Calculated properties

1. a-InGaZnO<sub>4</sub> (cooling rate 3 K/ps), O atom (bonded to 2 Ga and 2 Zn; 3.04 Å from the defect) at interstitial H (charge +1; as a hydroxyl; nearest metals Zn at 2.5 Å, Zn at 2.6 Å, In at 2.7 Å, Zn at 2.9 Å and Zn at 3.0 Å): HSE06 on r²SCAN geometries (remark: such values missed their lab check; a learned potential made the glass) ¹⁷O C_Q 3.13 MHz
2. amorphous In-Ga-Zn oxide (In:Ga:Zn = 3:1:2), O atom (bonded to 2 Ga and 2 Zn at 1.89 to 2.01 Å), defect-free, quenched sample 1: r²SCAN with semicore states (remark: such values missed their lab check; a learned potential made the glass) ¹⁷O C_Q 2.32 MHz
3. amorphous In-Ga-Zn-O (In:Ga:Zn = 2:1:2), O atom (bonded to 1 Ga and 3 Zn at 1.84 to 2.12 Å), defect-free, melt-quenched sample 3: HSE06 on r²SCAN geometries (remark: such values missed their lab check; a learned potential made the glass) ¹⁷O C_Q -2.82 MHz
4. amorphous oxide of In and Zn in the atomic ratio 1:1, O atom (bonded to 1 In and 3 Zn; to 2 In and 2 Zn without the defect; 3.06 Å from the defect) at an O vacancy holding one H (charge +1; as H on metal; the missing O was bonded to 1 In and 3 Zn; nearest metals Zn at 1.9 Å, Zn at 2.0 Å, Zn at 2.2 Å, In at 2.4 Å and Zn at 3.0 Å): LAK on r²SCAN geometries (remark: such values missed their lab check; a learned potential made the glass) ¹⁷O C_Q 1.85 MHz
5. amorphous Ga-Zn oxide (Ga:Zn = 1:5), O atom (bonded to 1 Ga and 3 Zn; 2.83 Å from the defect) at an O vacancy holding one H (charge +1; as H on metal; the missing O was bonded to 2 Ga and 1 Zn; nearest metals Ga at 1.7 Å, Zn at 1.8 Å, Ga at 3.0 Å, Zn at 3.5 Å and Zn at 3.5 Å): HSE06 on r²SCAN geometries (remark: such values missed their lab check; a learned potential made the glass; includes a lasting rearrangement of the glass) ¹⁷O C_Q 2.93 MHz
6. amorphous In2O3, O atom (bonded to 3 In at 2.07 to 2.14 Å), defect-free, quenched sample 1: r²SCAN with semicore states (remark: such values missed their lab check; a learned potential made the glass) ¹⁷O C_Q -4.05 MHz
7. amorphous In-Ga oxide (In:Ga = 1:2), O atom (neighbours Ga at 1.80 Å (which has 4 O), Ga at 1.87 Å (5 O), In at 2.19 Å (6 O); 2.49 Å from the defect) at an O vacancy (charge +2; the missing O was bonded to 2 In and 2 Ga; nearest metals In at 2.1 Å, Ga at 2.4 Å, Ga at 2.5 Å, In at 2.5 Å and Ga at 3.6 Å): LAK on r²SCAN geometries (remark: such values missed their lab check; a learned potential made the glass) ¹⁷O C_Q 6.40 MHz, electric field gradient asymmetry parameter 0.67
8. amorphous In-Ga-Zn-O (In:Ga:Zn = 3:1:1), O atom (bonded to 2 In and 1 Zn; 3.92 Å from the defect) at an O vacancy holding one H (charge -1; as H on metal; the missing O was bonded to 2 In and 1 Zn; nearest metals Ga at 1.1 Å, Zn at 1.8 Å, Zn at 2.0 Å, In at 3.3 Å and Zn at 3.4 Å): LAK on r²SCAN geometries (remark: such values missed their lab check; a learned potential made the glass; it may ionize in a larger cell; metals trap two of the electrons, and in HSE06 such forms are almost never as stable as charge +1) ¹⁷O C_Q 4.36 MHz